{"formula": "AlBCu₂Se₄", "sg": "I-4", "case": "uniaxial strain ε = +3% along [001]", "xc": "DFT (LDA)", "calculated direct gap E_g,dir [eV]": 1.212}
{"formula": "intermetallic LaY₂Cu", "sg": "P4mm", "xc": "DFT (r2SCAN)", "formation energy per atom [eV per atom]": -0.04}
{"formula": "intermetallic TiPtNiZn", "sg": "I-4m2", "case": "uniaxial [100] strain of -2.25%, laterally clamped", "xc": "LAK", "Fermi-surface average of v_F [10⁵ m/s]": 2.011}
{"formula": "Co4P4SeS3", "sg": "R3", "xc": "DFT-PBEsol", "V/N [Å³ per atom]": 13.0}